* Ga3 In3 P4 Sb2 (#8), (001)-plane biaxial strain: -0.8%: DFT (PBEsol) softest optical mode frequency at q = 0 (negative if unstable) 27.29 1/cm
* Br2 Cd1 Cl1 Rb1 (#11): r2SCAN meta-GGA softest optical mode frequency at q = 0 (negative if unstable) 38.70 1/cm, mean high-frequency relative permittivity 3.037, direction-averaged n(0) 1.743
* CuHg2GaSe4 (I-4): SevenNet-l3i5 (machine-learned potential) softest optical mode frequency at q = 0 (negative if unstable) 31.25 1/cm
* Ga6 S1 Se5 (#156), ε = +2.4% along [1-100], all other strain components zero: r2SCAN+D3(BJ) softest optical mode frequency at q = 0 (negative if unstable) 14.87 1/cm
* Al1 Cu8 (#139): EAM (force field) softest optical mode frequency at q = 0 (negative if unstable) 108.2 1/cm
* Pd2 Pt1 Sn1 (#123): r2SCAN meta-GGA softest optical mode frequency at q = 0 (negative if unstable) 94.34 1/cm
* As3 Cu2 P1 Sn2 Y2 (#8): r2SCAN meta-GGA softest optical mode frequency at q = 0 (negative if unstable) 64.95 1/cm
* Ba1 Li4 P2 (#166): SevenNet-0+D3(BJ) (machine-learned potential) softest optical mode frequency at q = 0 (negative if unstable) 81.73 1/cm